r2SCAN+rVV10 predicts that BBr₃ (space group #176) has an electron band mass of 2.30 m₀.